Computed values

With DFT (r2SCAN), we obtain for Tl2Ag2SeS (P21/m) (2 + 2 superlattice) an absorption edge at α = 10 μm⁻¹ of 1.401 eV, a R at 589 nm of 35.75 %, a n at 589 nm of 3.603, an extinction coefficient k at 589 nm of 1.116, a n at 193 nm of 1.606 and an extinction coefficient k at 193 nm of 1.999. With DFT (r2SCAN), we obtain for ZnCaP (C2/m) an absorption edge at α = 10 μm⁻¹ of 2.039 eV, a R at 589 nm of 39.30 %, a n at 589 nm of 4.271, an extinction coefficient k at 589 nm of 0.602, a n at 193 nm of 1.128 and an extinction coefficient k at 193 nm of 1.885. With DD-RSH-CAM, we obtain for Zr2HfGeO8 (P-1) (2 + 2 superlattice) an absorption edge at α = 10 μm⁻¹ of 7.163 eV, a R at 589 nm of 11.13 %, a n at 589 nm of 2.001, an extinction coefficient k at 589 nm of 0.000, a n at 193 nm of 2.370 and an extinction coefficient k at 193 nm of 0.000. Calculations on SnPb₃S₂Te₂ (Cm) with TM yield an absorption edge at α = 10 μm⁻¹ of 1.192 eV, a R at 589 nm of 55.38 %, a n at 589 nm of 5.620, an extinction coefficient k at 589 nm of 2.561, a n at 193 nm of 1.015 and an extinction coefficient k at 193 nm of 1.805. Calculations on Al₂IrCoBe₈ (P4̄m2) ((1+1) SL) with DFT-PBEsol yield an absorption edge at α = 10 μm⁻¹ of 1.073 eV, a R at 589 nm of 48.02 %, a n at 589 nm of 4.488, an extinction coefficient k at 589 nm of 2.102, a n at 193 nm of 1.884 and an extinction coefficient k at 193 nm of 2.727. Calculations on Mg3ZnSe2S2 (Pm) (2 + 2 superlattice) with mBJ yield an absorption edge at α = 10 μm⁻¹ of 4.801 eV, a R at 589 nm of 12.26 %, a n at 589 nm of 2.077, an extinction coefficient k at 589 nm of 0.000, a n at 193 nm of 2.864 and an extinction coefficient k at 193 nm of 1.175. Calculations on ZnMgC (P4/nmm) ((3+3) SL) with hybrid DFT (HSE06) yield an absorption edge at α = 10 μm⁻¹ of 2.764 eV, a R at 589 nm of 26.80 %, a n at 589 nm of 3.123, an extinction coefficient k at 589 nm of 0.254, a n at 193 nm of 2.651 and an extinction coefficient k at 193 nm of 2.276. With hybrid DFT (HSE06), we obtain for K₆OSeS (P3̄m1) ((2+2) SL) an absorption edge at α = 10 μm⁻¹ of 3.964 eV, a R at 589 nm of 9.490 %, a n at 589 nm of 1.890, an extinction coefficient k at 589 nm of 0.000, a n at 193 nm of 2.371 and an extinction coefficient k at 193 nm of 1.278. Calculations on ordered AlSb₀.₅As₀.₅ (Cmmm) ((3+3) SL) with DFT (r2SCAN) yield an absorption edge at α = 10 μm⁻¹ of 2.662 eV, a R at 589 nm of 31.86 %, a n at 589 nm of 3.589, an extinction coefficient k at 589 nm of 0.083, a n at 193 nm of 1.005 and an extinction coefficient k at 193 nm of 2.462. With hybrid DFT (HSE06), we obtain for KNaNb₂O₆ (KNN) (P4mm) ((1+1) SL) (remark: doubtful: two programs disagree under PBEsol) an absorption edge at α = 10 μm⁻¹ of 4.172 eV. Calculations on TiGeO₄ (P4̄2₁m) ((2+2) SL) with hybrid DFT (HSE06) yield an absorption edge at α = 10 μm⁻¹ of 4.673 eV, a R at 589 nm of 13.81 %, an extinction coefficient k at 589 nm of 0.000 and a n at 193 nm of 1.853. With evGW0@r2SCAN, we obtain for GeS₂ (germanium(IV) sulfide) (P4₂/nmc) an absorption edge at α = 10 μm⁻¹ of 4.920 eV, a R at 589 nm of 16.95 %, a n at 589 nm of 2.400, an extinction coefficient k at 589 nm of 0.000, a n at 193 nm of 3.528 and an extinction coefficient k at 193 nm of 1.289. Experimentally, GeS2 (amorphous) has a refractive index of 2.1635 (at 532 nm). Calculations on LaAgO3 (Ama2) with hybrid DFT (HSE06) yield an absorption edge at α = 10 μm⁻¹ of 2.998 eV, a R at 589 nm of 19.48 %, a n at 589 nm of 2.580, an extinction coefficient k at 589 nm of 0.000, a n at 193 nm of 1.788 and an extinction coefficient k at 193 nm of 0.191. With PBE0, we obtain for BaCaMg4Sb4 (Cmme) (2 + 2 superlattice) an absorption edge at α = 10 μm⁻¹ of 2.509 eV, a R at 589 nm of 34.27 %, a n at 589 nm of 3.823, an extinction coefficient k at 589 nm of 0.055, a n at 193 nm of 1.111 and an extinction coefficient k at 193 nm of 2.440. With DFT-PBEsol, we obtain for wurtzite-derived Mg₂PN₃ an absorption edge at α = 10 μm⁻¹ of 4.940 eV, a R at 589 nm of 13.62 %, a n at 589 nm of 2.170, an extinction coefficient k at 589 nm of 0.000, a n at 193 nm of 2.610 and an extinction coefficient k at 193 nm of 0.918. With DFT-PBEsol, we obtain for RbCN (R3m) an absorption edge at α = 10 μm⁻¹ of 5.759 eV, a R at 589 nm of 6.565 %, a n at 589 nm of 1.689, an extinction coefficient k at 589 nm of 0.000, a n at 193 nm of 2.212 and an extinction coefficient k at 193 nm of 0.310. With DFT-PBEsol, we obtain for SrZnPF (P4/nmm) an absorption edge at α = 10 μm⁻¹ of 2.603 eV, a R at 589 nm of 29.32 %, a n at 589 nm of 3.361, an extinction coefficient k at 589 nm of 0.027, a n at 193 nm of 0.728 and an extinction coefficient k at 193 nm of 1.914. Calculations on HgZnMg₄As₄ (P3m1) ((2+2) SL) with hybrid DFT (HSE06) yield an absorption edge at α = 10 μm⁻¹ of 2.008 eV, a R at 589 nm of 39.21 %, a n at 589 nm of 4.238, an extinction coefficient k at 589 nm of 0.671, a n at 193 nm of 1.310 and an extinction coefficient k at 193 nm of 2.615.